Calculated properties

Q: What does DFT (PBEsol) give for perovskite SrSnO3 ((110) film at 0% biaxial strain, space group P-1) (remark: not checked against measurements; functionals give different space groups)?
A: The softest optical mode frequency at Γ (20 atoms per cell, LO-TO splitting not included) is 94 cm-1 and the ω_max(Γ) (optical modes, 20-atom cell, no LO-TO splitting) is 712 cm-1.

Q: What does ωB97M-V//ωB97X-D3(BJ) give for the gas-phase dissociation MoF2(NH2)⁺ → MoF(NH2) + F⁺ (remark: not checked against measurements)?
A: The reaction energy for dissociation at 0 K is 14.54 eV.

Task: estimate the ωB97M-V without VV10//ωB97X-D3(BJ) result for gaseous SnMeI (name: iodo(methyl)tin).
Answer: μ 2.65 D

Task: estimate the RPBE result for Al incorporated on the Si sublattice where Si-terminated CoSi₂(111) meets Ti(0001) in a coincidence lattice (Γ = 1/0.86 atoms/nm², 7:12 interface supercell, twisted by 10.9°, Ti lattice strained -2.2% and -2.2%) (remark: the same calculation in r2SCAN missed its lab check; an idealized interface, with no sites tried inside the Ti; the partner has distorted; the fracture surfaces are metastable; the interface was relaxed in a higher electronic state; the conductor would break within itself first).
Answer: Rice-Wang strengthening energy per solute atom (positive = strengthening, negative = embrittling), solute remaining on the CoSi₂ surface 0.22 eV

Task: estimate the r2SCAN + SOC + Boltzmann transport with a constant relaxation time result for Sr3Ge2N2 in P21/m (r2SCAN structure, axes b < a < c) (remark: the same calculation in r2SCAN missed its lab check on Hall coefficients for a constant mean free path; so anisotropic that a polycrystal's value can lie far from the mean; numerically unsure, as it hardly conducts in one direction).
Answer: direction-averaged ordinary low-field Hall coefficient R_H at 295 K (negative for electrons) 3.24 ×10⁻¹⁰ m³/C

Q: What does rev-vdW-DF2//r2SCAN+rVV10 give for the reaction HfCl4 → HfCl3* + Cl* at a full inhibitor layer of bis(dimethylamino)dimethylsilane (bound by SiMe2(NMe2)2 → SiC4H12N* + C2H6N*; 1.3 per nm²) on bare TiSi₂(001) in the C54 phase (surface cell area 1.57 nm²) (remark: not checked against measurements; other bonds change too; the slab has a lower form)?
A: The E(adsorbed products) − E(separated reactants) is -2.86 eV.

Task: estimate the LAK on r2SCAN+rVV10 geometries result for 2H-MoTe2 (P63/mmc) with Nb on 3.12% of the Mo sites (4.1×10²⁰ cm⁻³) (bulk layered crystal, periodic array of neutral dopants, at the undoped r2SCAN+rVV10 lattice, no spin-orbit coupling) (remark: the same calculation in HSE06 missed its lab check).
Answer: c-axis optical mass m*_opt (undoped host, rigid bands, same hole concentration) 1.81 m_e and Drude optical mass transverse to c for the rigid valence bands of the undoped host with the same number of holes 0.965 m_e

Task: estimate the B3LYP-D4/C-PCM result for the second transition state in the aqueous oxidation of the In-Sb bond of In(OH)2(H2O)-SbH2 (a cluster model of InSb) by H2O2 (3 further explicit waters, etchant at 1 mol/L, multistep oxidation; at this point: Sb-O forms, In-Sb breaks, O-O breaks and H transfer).
Answer: length of the In–Sb bond to the leaving group 2.974 angstrom and imaginary frequency magnitude 541 cm-1

Task: estimate the transition-state theory on rev-vdW-DF2//r2SCAN+rVV10 result for the reaction O-[C2H5]* + MoCl5 → O-MoCl4* + [C2H5]Cl at a full inhibitor layer of iodoethane (bound by EtI + H* → C2H5* + HI; 4.5 per nm²), less one molecule per cell, on amorphous Al₂O₃ film surface with an areal OH density of 7.2/nm² (at a gas pressure of 10 Pa, in a 1.11 nm² simulation cell) (remark: not checked against measurements; one patch of a glass that a learned potential made; the slab has a lower form; with estimated vibrations).
Answer: log10 of the net rate per site in s⁻¹ at 250 °C, ignoring competing reactions -7.3, log10 of the net rate per site in s⁻¹ at 400 °C, ignoring competing reactions -5.8 and log10 of the net rate per site in s⁻¹ at 550 °C, ignoring competing reactions -4.8

Q: What does RPBE give for the Σ5 (001) twist grain boundary in bcc Ta (remark: not checked against measurements; the cut leaves faces that lie above the crystal's plain ones)?
A: The W_sep is 4.14 J m-2.

Task: estimate the binary-encounter-Bethe (BEB) theory on Hartree-Fock orbitals with an ωB97M-V threshold result for gaseous SbCl2(NCO) (name: dichloro(isocyanato)antimony) (remark: not checked against measurements).
Answer: total ionisation cross section σ_ion for 100 eV electrons 13.1 Å², total ionisation cross section σ_ion for 200 eV electrons 10.4 Å², total ionisation cross section σ_ion for 500 eV electrons 6.12 Å² and total ionisation cross section σ_ion for 1000 eV electrons 3.71 Å²

Q: What does DFT (r2SCAN) give for chlorine at an interstitial site (Clᵢ) in Al₃Nb in I4/mmm, #139 (tetragonal D0_22-ordered, space group I4/mmm (No. 139)) (remark: another form has nearly the same energy)?
A: The relaxation volume in a 256-site supercell is 26.3 Å3 and the distance from the point-defect atom to the closest aluminum atom is 2.18 angstrom.

Task: estimate the LAK on r2SCAN geometries result for an O atom (neighbours Zn at 2.08 Å (which has 4 O), Zn at 2.14 Å (4 O), In at 2.14 Å (5 O), Zn at 2.18 Å (5 O), In at 2.21 Å (4 O); 2.56 Å from the defect) at an O vacancy holding one H (charge +1; as H on metal; the missing O was bonded to 2 In and 2 Zn; nearest metals Zn at 1.8 Å, In at 2.2 Å, In at 2.4 Å, Zn at 2.6 Å and Zn at 3.0 Å) in amorphous In-Zn oxide (In:Zn = 1:3) (remark: such values missed their lab check; a learned potential made the glass).
Answer: ¹⁷O quadrupole coupling C_Q (eQV_zz/h) 1.15 MHz and EFG asymmetry parameter η 0.55

Task: estimate the DFT (r2SCAN) result for an O atom (bonded to 2 In and 2 Zn; 3.65 Å from the defect) at an O vacancy (charge 0; the missing O was bonded to 3 In and 1 Zn; nearest metals In at 1.8 Å, Zn at 1.8 Å, In at 2.2 Å, In at 2.9 Å and Zn at 3.7 Å) in amorphous In-Ga-Zn oxide (In:Ga:Zn = 1:1:2) (remark: not checked against measurements; a learned potential made the glass; with the core hole its sign may differ).
Answer: initial-state O 1s core-level binding energy shift relative to the O average in the defect-free film -0.06 eV and initial-state chemical shift of the O 1s XPS binding energy from the same atom's defect-free value -0.03 eV

Q: What does optB88-vdW//PBE0-D3(BJ) give for the gas-phase reaction AlH2(MeCp) → AlH(MeCp) + H (remark: not checked against measurements)?
A: The reaction enthalpy Δ_rH at T = 298 K is 326.8 kJ/mol.

Task: estimate the RPBE//rev-vdW-DF2 result for Ir(CH₂CHCH₂)(CO)(ads) → Ir(CO)(ads) + CH₂CHCH₂(ads) on mixed-terminated (Al/Ir) IrAl(110).
Answer: E_TS − E_IS, with the adsorbed reactant as initial state 1.33 eV